First-principles data

formula & system & theory & remark & ¹⁷O NMR quadrupolar coupling parameter C_Q [MHz] \\
\hline
InGaZnO4 in the amorphous state & O atom (bonded to 2 In and 1 Ga; to 2 In, 1 Ga and 1 Zn without the defect; 2.95 Å from the defect) at an O vacancy (charge 0; the missing O was bonded to 2 Ga and 1 Zn; nearest metals Ga at 1.1 Å, Zn at 2.1 Å, Ga at 2.8 Å, Ga at 3.0 Å and Ga at 3.2 Å) & LAK on r²SCAN geometries & such values missed their lab check; a learned potential made the glass & 3.19 \\